Computed values

We ran optPBE-vdW on Au at the Hg position (Au_{Hg}) (site 1 of 4) in CdHg4Zn3Te8 (space group Cm) (1 in every 12 substituted) (remark: doubtful: it includes the strain energy of another functional's geometry) and found that its substitution energy is 0.40 eV.

When Hg at the In position (Hg_{In}) (site 1 of 3) in In6GaAs7 (space group I-4m2) (1 in every 12 substituted) is calculated with GGA-PBEsol, the substitution energy is 1.09 eV.

We ran PET-OMat-S (machine-learned potential) on Cs at the Ba position (Cs_{Ba}) in BaMgSiS4 (space group P21/m) (1 in every 4 substituted) and found that its substitution energy is 2.46 eV.

We ran LDA on Sb substituting for Si in SiGe (space group P4122) (1 in 32) (remark: doubtful: it includes the strain energy of another functional's geometry) and found that its substitution energy is 0.73 eV.

We ran PET-OMAD-S (machine-learned potential) on Se substituting for As (site 1 of 3) in In6NP2As3 (space group P1) (1 in 12) and found that its substitution energy is -0.85 eV.

When Sn at the Si position (Sn_{Si}) (site 5 of 5) in HfCo2NiSi5 (space group P3m1) (1 in every 20 substituted) is calculated with rev-vdW-DF2 (remark: doubtful: it includes the strain energy of another functional's geometry), the substitution energy is 1.35 eV.

When Fe at the Ni position (Fe_{Ni}) (next to 9 Ni and 3 Pt) in Pt3Ni5 (space group C2/m) (1 in every 15 substituted) is calculated with GGA-PBEsol, the substitution energy is -0.47 eV.

We ran GGA-PBEsol on Ag substituting for Cu in La2Cu2Ga (space group C2/m) (1 in 14) and found that its substitution energy is -0.01 eV.

We ran r²SCAN on Ti at the Ag position (Ti_{Ag}) in L12 Pt3Ag (1 in every 8 substituted) and found that its substitution energy is -4.02 eV.

When Ca at the Sr position (Ca_{Sr}) in strontium dialuminate (space group C2/c) (1 in every 4 substituted) is calculated with r²SCAN, the substitution energy is 0.18 eV.

When Re at the Co position (Re_{Co}) in TaCo2 (space group Fd-3m) (1 in every 16 substituted) is calculated with SOGGA, the substitution energy is 0.35 eV.

We ran HSE06 on Cd substituting for Zn (site 2 of 2) in Zn3Sn2O7 (space group Cmc21) (1 in 12) and found that its substitution energy is 0.99 eV.

When Al at the Sn position (Al_{Sn}) (site 4 of 7) in MgSn7O8 (space group I4mm) (1 in every 14 substituted) is calculated with TM (remark: doubtful: it includes the strain energy of another functional's geometry), the substitution energy is -1.12 eV.

We ran HSE06 on Ti substituting for Sc (site 2 of 2) in Sc2CdSnO6 (space group R3) (1 in 8) (remark: doubtful: it includes the strain energy of another functional's geometry) and found that its substitution energy is 1.91 eV.

When Al at the Fe position (Al_{Fe}) in Sc2FePt (space group Fm-3m) (1 in every 8 substituted) is calculated with r²SCAN (remark: doubtful), the substitution energy is -2.27 eV.

When Y at the Lu position (Y_{Lu}) in LuCo3B2 (space group P6/mmm) (1 in every 6 substituted) is calculated with PET-OMat-S (machine-learned potential), the substitution energy is 0.29 eV.